Simulation summary

[PBEsol on HSE06 geometries] 4H-SiC (P63mc), interstitial O, 4H polytype, charge +1, spin 1/2, about Cs symmetry, nucleus: C with 4 Si at 1.86 to 1.93 Å, 3.07 Å from the atom with the most spin, mean of 2 alike: isotropic ¹³C hyperfine coupling constant = 6.33 MHz, anisotropic ¹³C HFC A_aniso (A∥ = A_iso + 2A_aniso) = 1.99 MHz, integrated spin magnetization in the atom's Voronoi volume = 0.018 electrons
[HSE] diamond (C), C_i-H_i associate, charge 0, spin 1/2, about Cs symmetry, nucleus: C with 4 C at 1.44 to 1.58 Å, 2.23 Å from the atom with the most spin, mean of 2 alike: isotropic ¹³C hyperfine coupling constant = 62.4 MHz, anisotropic ¹³C HFC A_aniso (A∥ = A_iso + 2A_aniso) = 5.92 MHz, integrated spin magnetization in the atom's Voronoi volume = 0.043 electrons, integrated s spin density inside the atomic PAW sphere = 0.009 electrons, site-projected net spin of p character (PAW sphere) = 0.027 electrons